{"compound": "4H-SiC", "space_group": "P63mc", "system": "B on Si's site next to interstitial O, 4H polytype, charge -1, Cs symmetry", "method": "PBEsol at r2SCAN's lattice", "boron–oxygen bond distance in the defect center [angstrom]": 1.440, "oxygen–carbon bond distance in the defect center [angstrom]": 1.411}